Computed values

Compound; Symmetry; Theory; Result; lab value
YCuAuSi2; I-4m2, No. 119; DFT (r2SCAN); ρλ product along the least favorable axis 20.0 ×10⁻¹⁶ Ω m²; -
K2Cu2ZrTe4; C222, No. 21; r2SCAN+rVV10; "mean Bader basin volume V_Bader of K 22.6 Å^3; mean Bader basin volume V_Bader of Cu 17.0 Å^3; mean Bader basin volume V_Bader of Zr 16.3 Å^3; mean Bader basin volume V_Bader of Te 43.4 Å^3"; -
BaNb2O3(PO4)2; R-3c, No. 167; DFT (r2SCAN); in-plane (ab) electron effective mass 2.1 m0; -
TlMnCl3; Pnma, No. 62; r2SCAN+U+rVV10; "nearest-neighbour Mn–Cl distance 2.44 Å; nearest-neighbour Tl–Cl distance 3.19 Å"; -
MnNiRh4Ga2; P4/mmm, No. 123; DFT (r2SCAN); "nearest-neighbour Ni–Rh distance 2.57 Å; nearest-neighbour Rh–Ga distance 2.57 Å; nearest-neighbour Mn–Rh distance 2.61 Å"; -
Rb2AgAlH6; I4/mmm, No. 139; DFT (r2SCAN); "valence-band hole effective mass within the ab plane 0.42 m0; hole effective mass along the c axis 0.71 m0"; -
Ba2NiIrZn6; R-3m; DFT (r2SCAN); "11 component of the elastic stiffness tensor in Voigt notation 102 GPa; 12 component of the elastic stiffness tensor in Voigt notation 32.3 GPa; 13 component of the elastic stiffness tensor in Voigt notation 52.6 GPa; 33 component of the elastic stiffness tensor in Voigt notation 87.8 GPa; 44 component of the elastic stiffness tensor in Voigt notation 45.1 GPa; 14 component of the elastic stiffness tensor in Voigt notation -28.0 GPa"; -
Y2Ni3Sn5; Cmc21, No. 36; DFT (r2SCAN); formation energy -0.48 eV per atom; -
ScRhAu; P63/mmc; DFT (r2SCAN); "colour parameter L* 80; CIELAB a* (+ red, − green) 1; colour coordinate b* 1; metric chroma C*_ab 2"; -
ordered LaGa1.5Al2.5; Ibam, No. 72; DFT (r2SCAN); "principal component of the electric field gradient at the lanthanum site 3.44 ×10²¹ V/m²; η_Q(La) 0.08; absolute value of eQV_zz/h at the lanthanum nucleus 17.1 MHz; max. NQR freq. (La) 3.67 MHz"; -
CaCdPb; P-62m, No. 189; DFT (r2SCAN); "real part of the dielectric function at 633 nm -1.2; dielectric loss factor ε″ at 633 nm wavelength 31"; -
Ba2YGaS5; P-1, No. 2; r2SCAN+rVV10 shifted to the HSE06 gap; "threshold energy for direct absorption of 1 per micrometer 3.76 eV; calculated absorption threshold measured from the band-gap energy 0.79 eV; threshold energy for direct absorption of 10 per micrometer 4.34 eV; absorption coefficient at 589 nm from direct transitions 0.00 per μm; limiting efficiency of a 0.5-micrometre-thick solar cell based on the direct absorption spectrum 0.6 %"; -
BaMnF5; P212121, No. 19; r2SCAN+U; "bulk-to-shear modulus ratio 2.18; longitudinal speed of sound 3.99 km/s; speed of sound (transverse waves) 2.13 km/s; Debye velocity 2.38 km/s; characteristic Debye temperature Θ 292 K; minimum lattice thermal conductivity κ_min 0.78 W/m-K"; -
CuGaGeS4; I-4, No. 82; DFT (r2SCAN); "shear modulus 33.6 GPa; elastic modulus 83.0 GPa; Poisson's ratio 0.24; crystal density 3.93 g cm⁻³; K 52.4 GPa; universal elastic anisotropy (A_U) 0.74"; CuGaGeS4 (tetragonal): density = 3.83 g/cm³ (directly measured density)
BiMgSe2I; C2/m; r2SCAN+rVV10 shifted to the HSE06 gap; "RI (long-wavelength limit) 2.89; ε_∞ 8.35; n(589 nm) 3.28; optical birefringence (λ → ∞) 0.253; Δn(589 nm) 0.408; threshold energy for direct absorption of 1 per micrometer 2.41 eV"; -
ScCo5Al4; P4/mmm; DFT (r2SCAN); highest spin moment in any atom-centred sphere 0.80 μ_B; -
KAmO4; C2/c, No. 15; DFT (r2SCAN); E(VB) − E(VB−1) in the spin channel of the valence-band maximum 0.00 eV; -
RbOsTeO6; P312; hybrid DFT (HSE06); calculated electronic band gap 2.03 eV; -
Ti4AuC2Sb; P-6m2, No. 187; DFT (r2SCAN); "reflectance dip wavelength 460 nm; reflectivity at the dip 42 %"; -
Na2LiCoF6; I4/m, No. 87; r2SCAN+U; "density-of-states mass of conduction electrons 8.0 m0; electron effective density of states (Nc) at 300 K 5.7e+20 cm⁻³; energy difference between the first and second conduction bands 0.11 eV; effective mass of holes 6.3 m0; valence-band density-of-states effective mass 13 m0; N_v at 300 K 1.1e+21 cm⁻³"; -
ZnAs2O4; P21/c; r2SCAN+rVV10; electron band mass 0.99 m0; -
D024 ZrPt3; P63/mmc, No. 194; DFT (r2SCAN); "total DOS at the Fermi energy calculated with SOC 0.11 per eV per atom; E_coh (SOC) 6.34 eV per atom"; -
RbBeAs; C2/m; r2SCAN+rVV10; V/N 26.0 Å³/atom; -
Ag3SI; R3, No. 146; DFT (r2SCAN); "pressure derivative of the band gap 16.6 meV/GPa; calculated dE_g/d ln V -0.78 eV; K 46.8 GPa"; -